Formula  Space group  System  Functional  Remark  Result
RuTaP(210) surface  Pnma, No. 62  P termination above Ta  r2SCAN  -  surface formation energy 2.13 J/m^2
ScAlTeO6  P-31c  Sb on Te's site, in the growth that favours it most  r²SCAN with HSE06 band edges  further charges may be stable  formation energy at the VBM for charge state 0 1.77 eV; formation energy at the VBM for charge state -1 3.10 eV
RhSr<sub>2</sub>F<sub>7</sub>(102) surface  P2<sub>1</sub>/c, No. 14  F termination above 4 F and SrRh, from the bulk band edges  r2SCAN  -  VBM depth below vacuum 6.87 eV
ordered Mg<sub>0.4</sub>Cd<sub>0.6</sub>Se  I-4m2, No. 119  -  r²SCAN+rVV10 with HSE06 band edges  -  p-type pinning level above the valence band edge 0.06 eV; n-type doping limit (E<sub>CBM</sub> − E<sub>F</sub>) -0.56 eV
CuYTe<sub>2</sub>  P3m1, No. 156  Y on the Cu site (Y<sub>Cu</sub>)  r²SCAN+rVV10 with HSE06 band edges  further charges may be stable  zero-phonon energy for hole capture at a centre of charge +1 0.58 eV; reorganization energy for hole capture by the q = +1 defect 0.18 eV; average phonon energy ⟨ħω⟩ for hole trapping at a defect of charge +1 17 meV; lower bound on the Huang–Rhys factor S for hole capture in charge state +1 10.6; crossing-point barrier for nonradiative multiphonon hole capture by the center in charge state +1 0.23 eV; vertical emission energy for radiative hole capture by the +1 state 0.40 eV
MgGeF<sub>6</sub>(0001) surface  R-3, No. 148  a half layer of Mg termination above 3 F  r2SCAN  -  surface formation energy 0.76 J/m^2
CuSrAs<sub>2</sub>O<sub>7</sub>  P2<sub>1</sub>/c, No. 14  neutral As monovacancy (V<sub>As</sub>), Wyckoff 4e, x = 0.33, y = 0.19, z = 0.01, arsenic-rich growth conditions  r2SCAN  -  ΔE<sub>f</sub> 7.64 eV
Sc6Ru5Si  Cmmm  (010) surface, ending in Sc2RuSi over Sc2Ru2  r2SCAN  -  WF 3.85 eV